An In atom (with a share of the trapped electrons; neighbours O at 2.13, 2.19, 2.20 and 2.51 Å; nearest metal Zn at 2.75 Å; 3.85 Å from the defect) at an O vacancy holding one H (charge -1; as H on metal; the missing O was bonded to 1 Ga and 2 Zn; nearest metals Ga at 1.7 Å, Zn at 1.9 Å, Zn at 2.1 Å, Ga at 3.2 Å and Ga at 3.6 Å) in glassy InGaZnO$_4$ was studied in r2SCAN ΔSCF (remark: not checked against measurements; a learned potential made the glass; it may ionize in a larger cell; metals trap two of the electrons, and in HSE06 such forms are almost never as stable as charge +1; without the cell's charged background, about 0.2 eV higher per unit of positive charge), where its In 3d core-level binding energy shift relative to the In average in the defect-free film equals -0.79 eV.